First-principles data

Within r2SCAN, a neutral Ti vacancy defect (site 1 of 2) in monoclinic HfN₆Ti₃Zr₂ in P2/m (periodic cell with 24 atoms) is found to have a mean outward shift of the defect site's first shell of neighbours of 0.145 Å and a largest shift of a host atom of 0.147 Å.
A neutral O vacancy defect (next to 3 Cd, 1 Mg and 2 Zn) in monoclinic Cd₂MgO₄Zn in C2/m (periodic cell with 32 atoms) was studied in HSE06, where its mean outward shift of the defect site's first shell of neighbours equals -0.033 Å and its largest shift of a host atom equals 0.354 Å.
Within PBEsol, a neutral Pb antisite on the Sn site (next to 1 Se and 5 Te) in triclinic Pb₂SeSnTe₂ in P1 (periodic cell with 24 atoms) is found to have a mean outward shift of the defect site's first shell of neighbours of 0.049 Å and a largest shift of a host atom of 0.103 Å.
Within r2SCAN, a neutral Sb antisite on the In site (next to 1 Sb and 5 Se) in tetragonal In₃SbSe₂ in I4/mmm (periodic cell with 30 atoms) is found to have a mean outward shift of the defect site's first shell of neighbours of -0.006 Å and a largest shift of a host atom of 0.134 Å.
A neutral Ge antisite on the Si site in tetragonal Ge₃La₂Rh₄Si in P4̄m2 (periodic cell with 40 atoms) was studied in r2SCAN, where its mean outward shift of the defect site's first shell of neighbours equals 0.055 Å and its largest shift of a host atom equals 0.057 Å.
Within r2SCAN, a neutral C vacancy (site 3 of 3) in Ta5Ti3C8 in C222 (32-atom cell) is found to have a mean outward shift of the defect site's first shell of neighbours of 0.100 Å and a largest shift of a host atom of 0.136 Å.
Within r2SCAN, a neutral As vacancy in In4NPAs2 in P-42m (32-atom cell) is found to have a mean outward shift of the defect site's first shell of neighbours of -0.300 Å and a largest shift of a host atom of 0.486 Å.
A neutral Te vacancy defect (site 3 of 9) in trigonal InSb₅Te₉ in P3m1 (periodic cell with 45 atoms) was studied in r2SCAN+rVV10, where its mean outward shift of the defect site's first shell of neighbours equals -0.167 Å and its largest shift of a host atom equals 0.433 Å.
Within PBEsol, a neutral La vacancy defect (site 1 of 2) in hexagonal LaMgSn in P6₃/mmc (periodic cell with 36 atoms) is found to have a mean outward shift of the defect site's first shell of neighbours of -0.288 Å and a largest shift of a host atom of 0.982 Å.
Within r2SCAN, a neutral Si vacancy defect (site 2 of 2) in rhombohedral C₇Si₆Sn in R3 (periodic cell with 28 atoms) is found to have a mean outward shift of the defect site's first shell of neighbours of 0.215 Å and a largest shift of a host atom of 0.249 Å.
A neutral Si vacancy defect (site 2 of 2) in cubic AlFe₂Si in Pm3̄m (periodic cell with 32 atoms) was studied in r2SCAN, where its mean outward shift of the defect site's first shell of neighbours equals -0.075 Å and its largest shift of a host atom equals 0.075 Å.
A neutral Co vacancy defect in orthorhombic Al₈Co₂Fe in Immm (periodic cell with 33 atoms) was studied in r2SCAN (remark: not the ground state), where its mean outward shift of the defect site's first shell of neighbours equals 0.023 Å and its largest shift of a host atom equals 0.071 Å.